a free-standing (001) film of 6 cation layers cut from polar orthorhombic (Pca21) ZrO2, polar axis c, with 2 × (O added as a peroxide) on each face per 27 Å² cell, faces named by its polarization as cut by PBEsol on r2SCAN+rVV10 geometries (remark: not checked against measurements; the film left that phase as it relaxed, and what it became depends on the search; rough, as the bare film leaves this phase) => energy change on O2 uptake by the bare film to form peroxide, per oxygen atom added (negative if favored) 0.152 eV